At the RPBE//rev-vdW-DF2 level, the reaction Al(CH3CH(CH2)CH3)2(acac)* → Al(CH3CH(CH2)CH3)2* + acac* on Al/Cu-terminated η2-CuAl(001) (axes b < c < a) (acac: acetylacetonate) (remark: only an estimate, as no saddle converged) shows an activation barrier from the adsorbed reactant of 1.44 eV and an energy of the transition state relative to the gas-phase reactant of 1.28 eV.
At the r²SCAN+rVV10 level, one H2O molecule in non-crystalline SnO2 (at one cell's lowest site, centred 2.3 Å from the nearest atom of the undisturbed glass, closest contact H to O 1.38 Å, at rest) (remark: a learned potential made the glass; for the intact gas, which may also react with the glass) shows a Bader charge of the molecule of 0.01 e, a longest bond length in the molecule of 1.076 Å, a largest displacement of an atom of the glass of 0.35 Å and a strain energy of the glass of 0.50 eV.
According to PBEsol, H diffusion along the coincidence interface of Ru(0001) with β-Si3N4(0001) (matched at 25:3 surface cells, rotated by 30°, Si3N4 strained by 2.6% and 2.6%) (remark: the same calculation in r2SCAN missed its lab check; an idealized interface) has a segregation energy from its most stable site in bulk Ru (negative if bound) of -0.63 eV.
According to HSE06 (partly with r²SCAN force constants) + T-matrix, nitrogen in an interstitial position (N_i) in bromellite (beryllium oxide) (charge -1) (remark: not checked against measurements; the defect's scattering is probably a little low; a charged defect's resonance can depend on the cell's size) has a lowest resonant phonon-scattering frequency (sharp or broad, from the scattering phase shifts) of 6.1 THz.
At the r2SCAN level, a Ga atom (bonded to 4 O; 3.36 Å from the defect) at an O vacancy (charge +2; the missing O was bonded to 3 Ga; nearest metals Ga at 2.0 Å, Ga at 2.0 Å, Ga at 2.3 Å, Ga at 2.8 Å and Ga at 3.0 Å) in amorphous In-Ga oxide (In:Ga = 1:5) (remark: not checked against measurements; a learned potential made the glass; without the cell's charged background, about 0.2 eV higher per unit of positive charge; with the core hole its sign may differ) shows an initial-state Ga 1s binding-energy shift (relative to its element's mean in the defect-free film) of 0.48 eV and an initial-state Ga 1s binding-energy shift (relative to the same atom without the defect) of 0.30 eV.
According to r²SCAN+rVV10, polar orthorhombic (Pca21) Hf0.5Zr0.5O2 with Sc on 6.25% of the cation sites and Cl on 3.12% of the anion sites (stress-free, one quasi-random Hf15Zr15Sc2O62Cl2 cell, single domain, axis 1 the long one and 3 along the polarization as counted from fluorite) has a clamped-ion piezoelectric constant e33 of 0.59 C/m², an internal-strain part of the piezoelectric constant e33 of -2.27 C/m² and a clamped-ion elastic constant C33 of 417 GPa.
At the r²SCAN+rVV10//rev-vdW-DF2 level, the reaction Cu(acac)* + H* → Cu* + Hacac* on Al/Cu-terminated θ-CuAl2(101) (Hacac: acetylacetone (enol), acac: acetylacetonate) (remark: the same calculation in rev-vdW-DF2 missed its lab check; the surface itself rearranges; a lower path, on which other bonds change too, may exist; an earlier saddle may be higher) shows an activation barrier from the separately adsorbed reactants of 2.01 eV.
At the r²SCAN ΔSCF on r²SCAN+rVV10 geometries level, a C atom (in C4O4W; bonded to O and W; one of 4 alike) of the adsorbed product of the step W(CO)5* → W(CO)4* + CO* (earlier: W(CO)6 dissociates at its bond to CO) on bare Pt(111) (coverage 0.94 per nm²) (remark: its lab check passed, but had no case like this; the program warned about the relaxation's electronic state; the product may have lower forms) shows a core-level C 1s binding energy (from the Fermi level, calibrated to one measured line) of 285.32 eV.